First-principles data

TiN(100) (clean surface), bis(cyclopentadienyl)nickel adsorbed on a full inhibitor layer of aniline (bound by aniline → C6H6N* + ½ H2; 4.5 per nm²), 1.78 nm² supercell, gas pressure 10 Pa; transition-state theory on optB88-vdW//r2SCAN+rVV10 (remark: not checked against measurements; its electronic state is in doubt; with estimated vibrations); log10 θ_mol,eq (fractional, non-reactive) at 250 °C: -7.6
OH-terminated amorphous SiO2 (4.1 OH nm⁻²), HfCl4 adsorbed on a full inhibitor layer of phenylphosphonic acid (bound by PhPO3H2 + OH* → PC6H6O3* + H2O; 3.4 per nm²), less one molecule per cell,, 1.45 nm² supercell, gas pressure 10 Pa; transition-state theory on r2SCAN+rVV10 (remark: not checked against measurements; one patch of a glass that a learned potential made; the slab has a lower form; with estimated vibrations); log10 θ_mol,eq (fractional, non-reactive) at 250 °C: 0.0
Ru(0001), with a full layer of H in fcc hollows, methoxo(methyl)bis(methylcyclopentadienyl)hafnium adsorbed, 1.01 nm² cell, gas at 10 Pa; transition-state theory on optB88-vdW//r2SCAN+rVV10 (remark: not checked against measurements; another reaction may be faster; crowded by its periodic images); log10 θ_mol,eq (fractional, non-reactive) at 250 °C: -5.8
bare W(110), ZrCl4 adsorbed on a full inhibitor layer of aniline (bound by aniline → C6H6N* + ½ H2; 2.7 per nm²), less one molecule per cell,, 1.48 nm² cell, gas at 10 Pa; transition-state theory on optB88-vdW//r2SCAN+rVV10 (remark: not checked against measurements; with estimated vibrations); log10 θ_mol,eq (fractional, non-reactive) at 250 °C: 0.0
clean Cu(111) surface, bis(ethylcyclopentadienyl)ruthenium adsorbed on a full inhibitor layer of 1,2-ethanedithiol (bound by ethanedithiol → C2H5S2* + ½ H2; 6.1 per nm²), 1.48 nm² supercell, gas pressure 10 Pa; transition-state theory on optB88-vdW//r2SCAN+rVV10 (remark: not checked against measurements; with estimated vibrations); log10 θ_mol,eq (fractional, non-reactive) at 250 °C: -6.7
OH-terminated amorphous HfO2 (6.7 OH nm⁻²), tetraisopropoxohafnium adsorbed on a full inhibitor layer of aniline (bound by aniline + OH* → C6H6N* + H2O; 4.2 per nm²), 1.19 nm² supercell, gas pressure 10 Pa; transition-state theory on optB88-vdW//r2SCAN+rVV10 (remark: not checked against measurements; crowded by its periodic images; one patch of a glass that a learned potential made; with estimated vibrations); log10 θ_mol,eq (fractional, non-reactive) at 250 °C: -3.6
2×1 reconstruction of Si(100) with one NH2 and one H coadsorbed on each dimer and NH2 at the same end of every dimer in a row, tricarbonyl(2,3-dimethylbutadiene)ruthenium adsorbed, 1.18 nm² supercell, gas pressure 10 Pa; transition-state theory on rev-vdW-DF2//r2SCAN+rVV10 (remark: not checked against measurements); log10 θ_mol,eq (fractional, non-reactive) at 250 °C: -9.4
OH-terminated amorphous Ta2O5 (4.7 OH nm⁻²), MoCl5 adsorbed on a full inhibitor layer of ethanol (bound by EtOH + OH* → C2H5O* + H2O; 4.7 per nm²), less one molecule per cell,, 1.27 nm² supercell, gas pressure 10 Pa; transition-state theory on r2SCAN+rVV10 (remark: not checked against measurements; it binds more strongly between the inhibitors; one patch of a glass that a learned potential made; rates may be too high at low temperature; the slab has a lower form; with estimated vibrations); log10 θ_mol,eq (fractional, non-reactive) at 400 °C: -3.9
clean Mo(110) surface, (cyclopentadienyl)indium adsorbed on a full inhibitor layer of butanethiol (bound by BuSH → C4H9S* + ½ H2; 5.9 per nm²), 1.54 nm² supercell, gas pressure 10 Pa; transition-state theory on r2SCAN+rVV10 (remark: not checked against measurements; with estimated vibrations); log10 θ_mol,eq (fractional, non-reactive) at 250 °C: -10.2
amorphous MoO3 with an OH density of 4.1 nm⁻², as a model of native Mo oxide, H2O adsorbed on a full inhibitor layer of butylphosphonic acid (bound by BuPO3H2 + OH* → PC4H10O3* + H2O; 3.4 per nm²), 1.46 nm² supercell, gas pressure 10 Pa; transition-state theory on HSE06-D3(BJ)//r2SCAN+rVV10 (remark: r2SCAN+rVV10 missed its lab check on layers' densities and losses; one patch of a glass that a learned potential made); log10 θ_mol,eq (fractional, non-reactive) at 250 °C: -7.7
wurtzite CoO(0001) with 5.7 bridging OH per nm² (a model of cobalt's native oxide), MoCl5 adsorbed on a full inhibitor layer of 3-hexyne (bound by hexyne + H* → C6H11*; 2.8 per nm²), less one molecule per cell,, 1.40 nm² cell, gas at 10 Pa; transition-state theory on HSE06-D3(BJ)//r2SCAN+rVV10 (remark: not checked against measurements; with estimated vibrations); log10 θ_mol,eq (fractional, non-reactive) at 400 °C: 0.0
clean Pt(111) surface, tricarbonyl(trimethylenemethane)ruthenium adsorbed on a full inhibitor layer of pyridine (bound by pyridine → C5H4N* + ½ H2; 4.2 per nm²), less one molecule per cell,, 1.67 nm² supercell, gas pressure 10 Pa; transition-state theory on rev-vdW-DF2//r2SCAN+rVV10 (remark: not checked against measurements; it binds more strongly between the inhibitors; with estimated vibrations); log10 θ_mol,eq (fractional, non-reactive) at 250 °C: -10.0